DFT results

K3Cu3Th2S7 in Cmcm / r2SCAN / VBM-referenced center of mass of the occupied Th 5f partial DOS -1.99 eV / number of electrons in occupied 3p states per S atom 4.8 / VBM-referenced center of mass of the occupied S 3p partial DOS -3.06 eV
Ba3CeInS6 in R-3c / r2SCAN+rVV10 / VBM-referenced center of mass of the occupied In 5s partial DOS -7.50 eV / number of electrons in occupied 5p states per In atom 1.6 / number of electrons in occupied 3p states per S atom 5.1 / VBM-referenced center of mass of the occupied S 3p partial DOS -3.08 eV
Rb<sub>6</sub>GeBr<sub>8</sub> in R-3 / r2SCAN+rVV10 / VBM-referenced center of mass of the occupied Br 4p partial DOS -1.33 eV
Tl4Y3UTe8 in R-3m / r2SCAN+rVV10 / VBM-referenced center of mass of the occupied U 5f partial DOS -0.11 eV / number of electrons in occupied 5s states per Te atom 1.7 / VBM-referenced center of mass of the occupied Te 5s partial DOS -11.35 eV / number of electrons in occupied 5p states per Te atom 4.5 / VBM-referenced center of mass of the occupied Te 5p partial DOS -2.85 eV
TlAgVI<sub>6</sub> in C2 / r2SCAN+U+rVV10 / VBM-referenced center of mass of the occupied V 3d partial DOS -1.94 eV / number of electrons in occupied 5p states per I atom 5.3 / VBM-referenced center of mass of the occupied I 5p partial DOS -2.06 eV
K<sub>2</sub>Cu<sub>2</sub>HfTe<sub>4</sub> in C222 / r2SCAN+rVV10 / VBM-referenced center of mass of the occupied Te 5s partial DOS -11.04 eV / number of electrons in occupied 5p states per Te atom 4.7 / VBM-referenced center of mass of the occupied Te 5p partial DOS -2.58 eV
Rb<sub>2</sub>MnP<sub>2</sub>S<sub>6</sub> in P2<sub>1</sub>/c / r2SCAN+rVV10 / VBM-referenced center of mass of the occupied S 3p partial DOS -2.65 eV
LiTlZnBr<sub>4</sub> in P2<sub>1</sub>/m / r2SCAN+rVV10 / VBM-referenced center of mass of the occupied Br 4p partial DOS -1.51 eV
CsTmCoS<sub>3</sub> in Cmcm / r2SCAN+rVV10 / VBM-referenced center of mass of the occupied S 3p partial DOS -2.53 eV
AuGaTe<sub>2</sub> in P1 / r2SCAN+rVV10 / VBM-referenced center of mass of the occupied Te 5s partial DOS -11.30 eV / number of electrons in occupied 5p states per Te atom 4.3 / VBM-referenced center of mass of the occupied Te 5p partial DOS -2.92 eV
Lu<sub>2</sub>MnS<sub>4</sub> thiospinel / r2SCAN / VBM-referenced center of mass of the occupied S 3p partial DOS -2.27 eV
SbH<sub>2</sub>Cl<sub>6</sub> in C2/c / r2SCAN+rVV10 / VBM-referenced center of mass of the occupied Cl 3p partial DOS -2.68 eV
RbAgB<sub>2</sub>Cl<sub>8</sub> in R-3 / r2SCAN+rVV10 / VBM-referenced center of mass of the occupied Cl 3p partial DOS -2.53 eV
Cs<sub>2</sub>HgB<sub>9</sub>Se<sub>9</sub> in P-1 / r2SCAN / VBM-referenced center of mass of the occupied Se 4p partial DOS -2.29 eV
Rb<sub>3</sub>TlTe<sub>4</sub> in Immm / r2SCAN+rVV10 / VBM-referenced center of mass of the occupied Te 5s partial DOS -10.37 eV / number of electrons in occupied 5p states per Te atom 4.6 / VBM-referenced center of mass of the occupied Te 5p partial DOS -1.68 eV
RbGd<sub>2</sub>CuSe<sub>4</sub> in Cmcm / r2SCAN+rVV10 / VBM-referenced center of mass of the occupied Cu 3d partial DOS -1.81 eV / number of electrons in occupied 4p states per Se atom 4.8 / VBM-referenced center of mass of the occupied Se 4p partial DOS -2.66 eV
NaPaBrCl<sub>4</sub> in C2/m / r2SCAN+rVV10 / VBM-referenced center of mass of the occupied Cl 3p partial DOS -3.91 eV
rhombohedral germanium telluride / r2SCAN+rVV10 / VBM-referenced center of mass of the occupied Te 5p partial DOS -3.28 eV
TlCaZnBr<sub>5</sub> in C2/c / r2SCAN+rVV10 / VBM-referenced center of mass of the occupied Br 4p partial DOS -1.41 eV
BaLuAgSe<sub>2</sub>S in Cmcm / r2SCAN+rVV10 / VBM-referenced center of mass of the occupied Lu 4f partial DOS -4.73 eV / number of electrons in occupied 4p states per Se atom 5.0 / VBM-referenced center of mass of the occupied Se 4p partial DOS -2.20 eV / number of electrons in occupied 3p states per S atom 5.0 / VBM-referenced center of mass of the occupied S 3p partial DOS -2.96 eV
KInTe<sub>2</sub> in I4/mcm / r2SCAN+rVV10 / VBM-referenced center of mass of the occupied Te 5s partial DOS -10.24 eV / number of electrons in occupied 5p states per Te atom 4.6 / VBM-referenced center of mass of the occupied Te 5p partial DOS -1.56 eV
AmBrCl in Pnma / r2SCAN+rVV10 / VBM-referenced center of mass of the occupied Cl 3p partial DOS -5.50 eV
Sr3Ga2Sb4 in C2/c / r2SCAN+rVV10 / VBM-referenced center of mass of the occupied Sb 5p partial DOS -2.29 eV
AuSbS3 in P21/c / r2SCAN+rVV10 / VBM-referenced center of mass of the occupied S 3p partial DOS -2.63 eV
Cu<sub>2</sub>HfTe<sub>2</sub>Se in C2/m / r2SCAN / VBM-referenced center of mass of the occupied Te 5p partial DOS -3.47 eV / number of electrons in occupied 4p states per Se atom 4.6 / VBM-referenced center of mass of the occupied Se 4p partial DOS -3.61 eV
ZnGa<sub>2</sub>Se<sub>2</sub>S<sub>2</sub> in P1 / r2SCAN / VBM-referenced center of mass of the occupied Se 4p partial DOS -2.18 eV / number of electrons in occupied 3p states per S atom 4.7 / VBM-referenced center of mass of the occupied S 3p partial DOS -2.62 eV
K<sub>3</sub>SnSe<sub>3</sub> in P2<sub>1</sub>/c / r2SCAN+rVV10 / VBM-referenced center of mass of the occupied Se 4p partial DOS -1.42 eV
ordered InSb<sub>0.5</sub>As<sub>0.5</sub> in I-42d / r2SCAN+rVV10 / VBM-referenced center of mass of the occupied Sb 5p partial DOS -2.38 eV / number of electrons in occupied 4s states per As atom 1.5 / VBM-referenced center of mass of the occupied As 4s partial DOS -10.84 eV / number of electrons in occupied 4p states per As atom 3.7 / VBM-referenced center of mass of the occupied As 4p partial DOS -2.79 eV
ordered ZnSiAs<sub>0.5</sub>P<sub>1.5</sub> in C2 / r2SCAN / VBM-referenced center of mass of the occupied As 4p partial DOS -2.87 eV / number of electrons in occupied 3p states per P atom 4.1 / VBM-referenced center of mass of the occupied P 3p partial DOS -3.27 eV
CaLaCuTe<sub>2</sub>Se in Cmcm / r2SCAN+rVV10 / VBM-referenced center of mass of the occupied Te 5s partial DOS -10.70 eV / number of electrons in occupied 5p states per Te atom 4.8 / VBM-referenced center of mass of the occupied Te 5p partial DOS -2.28 eV / number of electrons in occupied 4p states per Se atom 4.9 / VBM-referenced center of mass of the occupied Se 4p partial DOS -3.13 eV
Cu2GaCl6 in C2/m / r2SCAN+U+rVV10 / VBM-referenced center of mass of the occupied Cl 3p partial DOS -2.71 eV
HgIn<sub>4</sub>Br<sub>4</sub> in C2/m / r2SCAN+rVV10 / VBM-referenced center of mass of the occupied Br 4p partial DOS -3.05 eV